Calculated properties

Crystal & Symmetry & Case & Functional & Remark & Result \\
\hline
Mn$_{7}$Co & #166 & - & PBEsol & - & elastic constant C13 108.6 GPa; elastic constant C33 381.1 GPa; elastic constant C44 60.65 GPa; largest spin moment on one atom 2.178 μB; Poisson's ratio (Hill average) 0.345; longitudinal speed of sound in a polycrystal 5.857 km/s \\
Ba$_{2}$PbTe$_{3}$ & #164 & - & PBEsol & - & elastic constant C13 28.83 GPa; elastic constant C33 51.32 GPa; elastic constant C44 30.96 GPa; Poisson's ratio (Hill average) 0.274; longitudinal speed of sound in a polycrystal 3.152 km/s; transverse speed of sound in a polycrystal 1.758 km/s \\
ordered Mg$_{0.8}$Zn$_{0.2}$S & #160 & - & PBEsol & - & elastic constant C13 41.23 GPa; elastic constant C33 104.7 GPa; elastic constant C44 16.41 GPa; Poisson's ratio (Hill average) 0.353; longitudinal speed of sound in a polycrystal 6.000 km/s; transverse speed of sound in a polycrystal 2.860 km/s \\
MgCu$_{2}$SiS$_{4}$ & #121 & - & N12 & - & elastic constant C13 65.50 GPa; elastic constant C33 100.6 GPa; elastic constant C44 44.23 GPa; Poisson's ratio (Hill average) 0.323; longitudinal speed of sound in a polycrystal 5.939 km/s; transverse speed of sound in a polycrystal 3.037 km/s \\
TbPdAl5 & P4/mmm & - & r2SCAN & - & elastic constant C13 49.41 GPa; elastic constant C33 208.6 GPa; elastic constant C44 64.77 GPa; largest spin moment on one atom 6.054 μB; Poisson's ratio (Hill average) 0.208; longitudinal speed of sound in a polycrystal 6.009 km/s \\
InTlF$_{6}$ & #148 & in the BiTlF$_{6}$ lattice & PBEsol & doubtful: it relaxed to a cell whose proportions differ from the given one's by over 8% & elastic constant C13 9.33 GPa; elastic constant C33 50.75 GPa; elastic constant C44 30.41 GPa; Poisson's ratio (Hill average) -0.030; longitudinal speed of sound in a polycrystal 2.679 km/s; transverse speed of sound in a polycrystal 1.922 km/s \\
Mg$_{5}$ZnSSe$_{5}$ & #146 & - & LDA & - & elastic constant C13 41.15 GPa; elastic constant C33 79.42 GPa; elastic constant C44 14.68 GPa; Poisson's ratio (Hill average) 0.368; longitudinal speed of sound in a polycrystal 4.710 km/s; transverse speed of sound in a polycrystal 2.151 km/s \\
LaFe$_{2}$Ga & #194 & in the LaFe$_{2}$Si lattice & r2SCAN & - & elastic constant C13 51.00 GPa; elastic constant C33 130.0 GPa; elastic constant C44 19.59 GPa; largest spin moment on one atom 2.388 μB; Poisson's ratio (Hill average) 0.333; longitudinal speed of sound in a polycrystal 4.581 km/s \\
SiSeO & #144 & - & PBEsol & - & elastic constant C13 28.61 GPa; elastic constant C33 85.20 GPa; elastic constant C44 34.55 GPa; Poisson's ratio (Hill average) 0.241; longitudinal speed of sound in a polycrystal 4.658 km/s; transverse speed of sound in a polycrystal 2.721 km/s \\
TaRhNi$_{2}$ & #123 & - & r2SCAN & - & elastic constant C13 183.8 GPa; elastic constant C33 367.2 GPa; elastic constant C44 154.0 GPa; Poisson's ratio (Hill average) 0.289; longitudinal speed of sound in a polycrystal 5.712 km/s; transverse speed of sound in a polycrystal 3.112 km/s \\
9R-BaGeO$_{3}$ & - & - & PBEsol & - & elastic constant C13 48.82 GPa; elastic constant C33 312.9 GPa; elastic constant C44 48.96 GPa; Poisson's ratio (Hill average) 0.262; longitudinal speed of sound in a polycrystal 5.709 km/s; transverse speed of sound in a polycrystal 3.243 km/s \\
Sr2PdH4 & I4/mmm & - & r2SCAN & - & elastic constant C13 22.50 GPa; elastic constant C33 78.01 GPa; elastic constant C44 13.88 GPa; Poisson's ratio (Hill average) 0.277; longitudinal speed of sound in a polycrystal 3.912 km/s; transverse speed of sound in a polycrystal 2.172 km/s \\
CaCu2Al & R-3m & on the lattice of BaCu2Al & r2SCAN & - & elastic constant C13 -6.36 GPa; elastic constant C33 37.94 GPa; elastic constant C44 3.48 GPa; Poisson's ratio (Hill average) 0.246 \\
LaCsSe$_{2}$ & #166 & - & r2SCAN & - & elastic constant C13 20.62 GPa; elastic constant C33 57.77 GPa; elastic constant C44 18.99 GPa; Poisson's ratio (Hill average) 0.263; longitudinal speed of sound in a polycrystal 3.471 km/s; transverse speed of sound in a polycrystal 1.967 km/s \\
Hf$_{2}$MnFeIr$_{2}$Al$_{2}$ & #115 & - & rVV10 & - & elastic constant C13 144.3 GPa; elastic constant C33 291.6 GPa; elastic constant C44 99.99 GPa; largest spin moment on one atom 0.985 μB; magnetocrystalline anisotropy (positive for an easy axis) -0.062 meV/atom; magnetocrystalline anisotropy per volume (positive for an easy axis) -0.653 MJ/m³ \\
ordered Mo$_{0.5}$W$_{0.5}$C & #187 & - & PBEsol & - & elastic constant C13 184.8 GPa; elastic constant C33 941.9 GPa; elastic constant C44 298.4 GPa; Poisson's ratio (Hill average) 0.213; longitudinal speed of sound in a polycrystal 7.854 km/s; transverse speed of sound in a polycrystal 4.744 km/s \\
LuGa$_{2}$ & #191 & - & HSE06 & - & elastic constant C13 63.54 GPa; elastic constant C33 98.70 GPa; elastic constant C44 81.39 GPa; Poisson's ratio (Hill average) 0.221; longitudinal speed of sound in a polycrystal 4.166 km/s; transverse speed of sound in a polycrystal 2.492 km/s \\
Rb$_{2}$SnSe$_{2}$O$_{8}$ & #166 & - & r2SCAN & - & elastic constant C13 25.91 GPa; elastic constant C33 79.32 GPa; elastic constant C44 20.69 GPa; Poisson's ratio (Hill average) 0.291; longitudinal speed of sound in a polycrystal 3.971 km/s; transverse speed of sound in a polycrystal 2.155 km/s \\
BaCaAsH & #186 & - & PBEsol & - & elastic constant C13 26.79 GPa; elastic constant C33 31.85 GPa; elastic constant C44 22.65 GPa; Poisson's ratio (Hill average) 0.293; longitudinal speed of sound in a polycrystal 3.739 km/s; transverse speed of sound in a polycrystal 2.024 km/s \\
Ba$_{2}$CaSe$_{3}$ & #164 & - & PBEsol & - & elastic constant C13 31.87 GPa; elastic constant C33 69.69 GPa; elastic constant C44 33.98 GPa; Poisson's ratio (Hill average) 0.260; longitudinal speed of sound in a polycrystal 3.983 km/s; transverse speed of sound in a polycrystal 2.267 km/s \\
InAl$_{4}$AsSb$_{4}$ & #82 & under 1 GPa pressure & PBEsol & - & elastic constant C13 45.87 GPa; elastic constant C33 85.22 GPa; elastic constant C44 37.37 GPa; Poisson's ratio (Hill average) 0.290; longitudinal speed of sound in a polycrystal 4.596 km/s; transverse speed of sound in a polycrystal 2.499 km/s \\
TaNb$_{2}$MoCo$_{8}$ & #156 & - & r2SCAN & - & elastic constant C13 147.8 GPa; elastic constant C33 328.3 GPa; elastic constant C44 58.00 GPa; largest spin moment on one atom 1.819 μB; Poisson's ratio (Hill average) 0.355; longitudinal speed of sound in a polycrystal 5.488 km/s \\
Nb$_{2}$Rh$_{2}$TlSb & #122 & - & PBEsol & - & elastic constant C13 129.6 GPa; elastic constant C33 250.7 GPa; elastic constant C44 62.88 GPa; Poisson's ratio (Hill average) 0.337; longitudinal speed of sound in a polycrystal 4.953 km/s; transverse speed of sound in a polycrystal 2.454 km/s \\
Rh$_{2}$CoAl$_{3}$ & #123 & - & r2SCAN & - & elastic constant C13 131.5 GPa; elastic constant C33 350.9 GPa; elastic constant C44 132.0 GPa; largest spin moment on one atom 0.665 μB; Poisson's ratio (Hill average) 0.252; longitudinal speed of sound in a polycrystal 6.957 km/s \\
NaCrTe$_{2}$ & #166 & in the AgCrTe$_{2}$ lattice & PBEsol & doubtful: the result may have an error that comes from the set-up or the analysis & elastic constant C13 45.02 GPa \\
Sr$_{2}$MgSe$_{3}$ & #164 & - & r2SCAN & - & elastic constant C13 32.61 GPa; elastic constant C33 90.39 GPa; elastic constant C44 34.83 GPa; Poisson's ratio (Hill average) 0.263; longitudinal speed of sound in a polycrystal 4.465 km/s; transverse speed of sound in a polycrystal 2.533 km/s \\
U$_{2}$Rh$_{2}$Ga & #127 & - & PBEsol & - & elastic constant C13 142.2 GPa; elastic constant C33 184.7 GPa; elastic constant C44 41.94 GPa; largest spin moment on one atom 1.015 μB; Poisson's ratio (Hill average) 0.394; longitudinal speed of sound in a polycrystal 3.816 km/s \\
Lu$_{6}$TeO$_{12}$ & #148 & - & r2SCAN & - & elastic constant C13 95.24 GPa; elastic constant C33 290.7 GPa; elastic constant C44 89.46 GPa; Poisson's ratio (Hill average) 0.285; longitudinal speed of sound in a polycrystal 5.345 km/s; transverse speed of sound in a polycrystal 2.930 km/s \\
CaCuAs & P-6m2 & - & PBEsol & - & elastic constant C13 26.48 GPa; elastic constant C33 105.5 GPa; elastic constant C44 31.55 GPa; Poisson's ratio (Hill average) 0.253; longitudinal speed of sound in a polycrystal 5.078 km/s; transverse speed of sound in a polycrystal 2.921 km/s \\
AlB2-type WB$_{2}$ & - & - & PBEsol & - & elastic constant C13 273.1 GPa; elastic constant C33 418.9 GPa; elastic constant C44 154.5 GPa; Poisson's ratio (Hill average) 0.293; longitudinal speed of sound in a polycrystal 6.542 km/s; transverse speed of sound in a polycrystal 3.542 km/s \\
PtCu$_{2}$Al & #123 & - & r2SCAN & - & elastic constant C13 142.7 GPa; elastic constant C33 234.3 GPa; elastic constant C44 84.34 GPa; Poisson's ratio (Hill average) 0.344; longitudinal speed of sound in a polycrystal 4.889 km/s; transverse speed of sound in a polycrystal 2.381 km/s \\
K5AgO2Se & P4/mmm & on the lattice of K5AgO2Po & HISS & - & elastic constant C13 11.72 GPa; elastic constant C33 43.03 GPa; elastic constant C44 8.54 GPa; Poisson's ratio (Hill average) 0.259; longitudinal speed of sound in a polycrystal 3.621 km/s; transverse speed of sound in a polycrystal 2.065 km/s \\